1. Cu3TaTe4 [P-43m, #215], Ta interstitial: r²SCAN+rVV10 with HSE06 band edges unpaired electrons (charge +3) 0.00, unpaired electrons (charge +2) 1, unpaired electrons (charge +1) 2, unpaired electrons (charge 0) 1, unpaired electrons (charge -1) 0.00